{"compound": "Mo(CO)₆ on a suspended single layer of MoS₂", "system": "molecularly adsorbed at 0.72 per nm²", "method": "r2SCAN+rVV10", "minimum nonbonded O(ads)···S(surf) distance [Å]": 3.40}